First-principles data

Compound  Symmetry  Case  Method  Remark  Result
MoTiN2  P-6m2  on the lattice of ZrTiN2  r²SCAN+SOC  -  density of states N(E) averaged over approximately E_F ± 0.2 eV 0.710 states/eV per atom; mean Fermi speed 2.883 10⁵ m/s
PbSnTe2  Pmma  +1% biaxial strain in the (001) plane, other dimensions held  optB88-vdW  doubtful  density of states N(E) averaged over approximately E_F ± 0.2 eV 0.057 states/eV per atom
Y2Al2GeSi  Amm2  at 16 GPa  DFT-PBEsol  -  density of states N(E) averaged over approximately E_F ± 0.2 eV 0.266 states/eV per atom
SnSiGe2  R3m  -  DFT (r2SCAN)  -  density of states N(E) averaged over approximately E_F ± 0.2 eV 0.022 states/eV per atom